{"formula": "Ga dangling bond (two As and one O neighbours) near the interface of Al2O3 on Ga-terminated GaAs(001)", "case": "0.8 Å into the GaAs from interface 1, the upper cation-terminated (001) face of GaAs against Al2O3, total charge 0, reaction: among the atoms of Ga• + HF, a step that breaks As-Ga, Al-O and F-H and forms Al-F", "xc": "r²SCAN+rVV10", "remark": "one path at one site in one model; a more direct path may be much lower; not checked against measurements", "ΔE_TS vs. DB⁰ + HF(g) [eV]": -0.30}